DFT (r2SCAN) gives a Ga atom (bonded to 4 O; 3.44 Å from the defect) at an O vacancy holding one H (charge -1; as H on metal; the missing O was bonded to 1 In and 2 Ga; nearest metals Ga at 1.7 Å, Ga at 2.1 Å, Ga at 2.5 Å, In at 3.2 Å and In at 3.4 Å) in amorphous oxide with a metal composition of In:Ga:Zn = 1:2:1 (remark: such values missed their lab check; a learned potential made the glass; metals trap two of the electrons, and in HSE06 such forms are almost never as stable as charge +1; includes a lasting rearrangement of the glass) a C_Q (e²qQ/h) of ⁷¹Ga of -16.9 MHz and an EFG asymmetry parameter η of 0.17.
transition-state theory with Eckart tunneling on r²SCAN-D4//ωB97X-D3(BJ) predicts that the gas-phase ligand exchange SiCl3CH2CH3 + Zn(C2H5)2 → SiCl2(CH2CH3)2 + Zn(C2H5)Cl (remark: not checked against measurements) has a log₁₀ of the rate coefficient in cm³ molecule⁻¹ s⁻¹ at 100 °C in the high-pressure limit of -29.2, a log₁₀ of the rate coefficient in cm³ molecule⁻¹ s⁻¹ at 200 °C in the high-pressure limit of -26.5, a log₁₀ of the rate coefficient in cm³ molecule⁻¹ s⁻¹ at 300 °C in the high-pressure limit of -24.8 and a log₁₀ of the rate coefficient in cm³ molecule⁻¹ s⁻¹ at 400 °C in the high-pressure limit of -23.5.
PBEsol ΔSCF on r²SCAN geometries predicts that boron on the nitrogen site next to the nitrogen vacancy in hexagonal BN (at the measured lattice, charge +1, atom: N with 3 B at 1.37 to 1.49 Å, 2.5 Å from the defect) (remark: such values missed their lab check) has a N 1s core-electron binding energy shift (ΔCEBE) relative to the pristine lattice of 1.56 eV.
B3LYP-D4/C-PCM predicts that the first transition state in the aqueous cleavage of the Si-Si bond of Si(OH)-Si at a corner of a ten-atom cage cut from silicon and capped with H, as on a (111) face (a cluster model of silicon) by OH⁻ (3 further explicit waters, etchant at 1 mol/L, associative path; at this point: Si-O forms and H transfer) has a Si–Si distance to the leaving group of 2.349 angstrom, an imaginary frequency magnitude of 155 1/cm, a forming Si–O bond distance of 2.457 angstrom and a ∠(incoming group···central atom–leaving group) of 84 °.
HSE06 ΔSCF on r²SCAN+rVV10 geometries gives a Zn atom (in C2H5Zn; bonded to C, and to C of the surface) of the adsorbed product of the step C-H* + ZnEt2 → C-ZnEt* + C2H6 on diamond(111) slab whose top C atoms each bear a single H (adsorbate coverage of 1.14 per nm²) (remark: not checked against measurements; the product may have lower forms) a Zn 2p3/2 binding energy shift with respect to the Zn atom bonded to 2 C in ZnEt2 vapour of -2.06 eV.
harmonic transition-state theory on r²SCAN+rVV10//rev-vdW-DF2 gives the reaction IrF* → Ir* + F* on Si-terminated IrSi(011) (axes b < a < c) precovered with 5.1 F per nm² (surface cell area 1.57 nm²) (remark: the same calculation in rev-vdW-DF2 missed its lab check on clean surfaces' barriers; the surface itself rearranges; the layer rearranges into a higher form than its reference, and a lower one may exist; an adsorbed state may be short-lived) a log₁₀(k_−1/s⁻¹), reverse step, per site with θ = 1 for each reacting adsorbate, T = 300 °C of 10.7.
rev-vdW-DF2 predicts that the reaction MoO2(acac)2* → MoO2(CH3C(O)CC(CH3)O)(acac)* + H* on Mo(110) precovered with 14.3 Zn per nm² (1.75 nm² cell, acac: acetylacetonate) (remark: this method missed its lab check on clean surfaces' barriers) has an activation energy (E_a) relative to the adsorbed reactant state of 2.07 eV and a saddle-point energy with respect to the gaseous reactant of 0.39 eV.
DFT (r2SCAN) predicts that aluminum-site gallium next to the nitrogen self-interstitial in 2H-AlN (charge state -3) (remark: such values missed their lab check) has a mean N 1s BE shift vs. defect-free bulk in the initial-state approximation (3 atoms 3.5 Å from the defect centre, lower-valued of 2 groups at this distance) of -1.98 eV and an initial-state ΔE_B(N 1s) w.r.t. perfect crystal (one atom at r = 3.5 Å from defect center, higher-valued of 2 site types at this r) of -1.92 eV.